Calculated properties

With HSE06, we obtain for F occupying the oxygen site in a-InGaZnO4 cooled from the melt at 3 K/ps (at an O site originally bonded to Zn at 1.96 Å, Ga at 2.02 Å, In at 2.19 Å, In at 2.26 Å) (remark: a learned potential made the glass; not checked against measurements; one site in one model) a reaction energy of filling the O vacancy (negative if favourable) (from ½F2, charge 0 when empty and +1 when filled, Fermi level at the conduction band minimum) of -4.75 eV and a reaction energy of filling the O vacancy (negative if favourable) (from ½F2, charge +2 when empty and +1 when filled, Fermi level at the conduction band minimum) of -4.12 eV.
With r²SCAN, we obtain for N on O's site in amorphous In-Zn oxide (In:Zn = 1:1) (at an O site originally bonded to Zn at 1.97 Å, In at 2.17 Å, In at 2.17 Å, In at 2.22 Å) (remark: a learned potential made the glass; not checked against measurements, and a related check on crystals missed; one site in one model) a reaction energy of filling the O vacancy (negative if favourable) (from ½N2, charge 0 when empty and -1 when filled, Fermi level at the conduction band minimum) of 1.01 eV and a reaction energy of filling the O vacancy (negative if favourable) (from ½N2, charge +2 when empty and -1 when filled, Fermi level at the conduction band minimum) of 1.84 eV.